| compound | symmetry | system | method | remark | result |
|---|---|---|---|---|---|
| Ti4InGeC2 | P-6m2 | neutral Ti vacancy (site 1 of 2), 32-atom cell | SCAN+rVV10 | doubtful: the average over energy may be far from the value at the Fermi level itself, and can even change the other way | density of states within about 0.4 eV of the Fermi level 0.387 states/eV per atom |
| intermetallic HfNiCuIn | P-3m1 | - | HSEsol | - | density of states within about 0.4 eV of the Fermi level 0.396 states/eV per atom |
| intermetallic MnFe2Co2Ni7 | P-4m2 | - | r²SCAN | - | density of states within about 0.4 eV of the Fermi level 0.598 states/eV per atom; spin polarisation near the Fermi level -48.77 %; largest spin moment on one atom 3.515 μB |
| indium bismuthide | P4/nmm | rhenium-for-indium substitution (Re_In), 25% Re | optPBE-vdW | - | density of states within about 0.4 eV of the Fermi level 0.616 states/eV per atom |
| Y2Pd6B (yttrium palladium boride) | Fm-3m | neutral palladium-on-yttrium antisite defect (Pd_Y), 36-atom cell | r2SCAN+SOC | - | density of states within about 0.4 eV of the Fermi level 0.387 states/eV per atom |
| intermetallic U4Pd3PtAu16 | P-43m | - | r²SCAN | - | density of states within about 0.4 eV of the Fermi level 0.690 states/eV per atom; spin polarisation near the Fermi level 37.50 %; largest spin moment on one atom 2.569 μB |
| Ta2NbB4 (tantalum niobium boride) | P1 | - | HSE03+SOC | - | density of states within about 0.4 eV of the Fermi level 0.249 states/eV per atom |
| intermetallic YRhInGa4 | P4/mmm | copper-for-gallium substitution (Cu_Ga), 1 in 16 | GGA-PBEsol | - | density of states within about 0.4 eV of the Fermi level 0.305 states/eV per atom |
| Ti4AuAsN2 | P-6m2 | Sn substituting for As, 1 in 4 | rMS-RPBEl | - | density of states within about 0.4 eV of the Fermi level 0.552 states/eV per atom |
| tantalum carbosulfide | - | ultrathin sheet | r2SCAN+D3(BJ)-ATM | - | density of states within about 0.4 eV of the Fermi level 0.253 states/eV per atom |
| Sc4AsP2S | Cmmm | - | GGA-PBEsol | - | density of states within about 0.4 eV of the Fermi level 0.247 states/eV per atom; energy of mixing from Sc4As3S and Sc4P3S in the Cmmm structure 6.661 meV/atom |
| Zr2TaNbNi4Ge8 | I4mm | - | optB88-vdW | - | density of states within about 0.4 eV of the Fermi level 0.625 states/eV per atom |
| Heusler HfCu2Al | - | zinc-for-copper substitution (Zn_Cu), 1 in 16 | GGA-PBEsol | - | density of states within about 0.4 eV of the Fermi level 0.309 states/eV per atom |
| Zr2PbC (zirconium lead carbide) | P63/mmc | neutral vacant carbon site (Va_C), 32-atom cell | HSE06 | - | density of states within about 0.4 eV of the Fermi level 0.420 states/eV per atom |
| NbAu2 | P6/mmm | Hf substituting for Nb, 1 in 9 | HSE06 | - | density of states within about 0.4 eV of the Fermi level 0.265 states/eV per atom |
| GeSi6C6Sn | Cm | neutral vacant silicon site (Va_Si) (site 5 of 6), 28-atom cell | optB88-vdW | - | density of states within about 0.4 eV of the Fermi level 0.039 states/eV per atom |
| Co2HfSi2 (cobalt hafnium silicide) | I4/mmm | - | vdW-DF2 | - | density of states within about 0.4 eV of the Fermi level 0.624 states/eV per atom |
| intermetallic MoAl5 | P6322 | - | LDA | - | density of states within about 0.4 eV of the Fermi level 0.202 states/eV per atom |
| ordered Ta0.5Nb0.5Mo | P4/mmm | tungsten-for-tantalum substitution (W_Ta), 1 in 8 | r2SCAN+SOC | - | density of states within about 0.4 eV of the Fermi level 0.631 states/eV per atom |
| Mg5PdIn | P4/mmm | Ag substituting for In, 1 in 4 | OFR2 | - | density of states within about 0.4 eV of the Fermi level 0.380 states/eV per atom |
| Zr3NbC2N2 | R-3m | tantalum-for-niobium substitution (Ta_Nb), 1 in 4 | HSE06 | - | density of states within about 0.4 eV of the Fermi level 0.263 states/eV per atom |
| Sc2Rh5CuB2 (scandium rhodium copper boride) | P4/mbm | - | HSEsol | - | density of states within about 0.4 eV of the Fermi level 0.311 states/eV per atom |
| intermetallic Ti2Rh | I4/mmm | lutetium-for-rhodium substitution (Lu_Rh), 1 in 9 | AM05 | - | density of states within about 0.4 eV of the Fermi level 0.939 states/eV per atom |
| Ti7MoCN3 | Cm | neutral vacant titanium site (Va_Ti) (site 6 of 7), 36-atom cell | BEEF-vdW | - | density of states within about 0.4 eV of the Fermi level 0.621 states/eV per atom |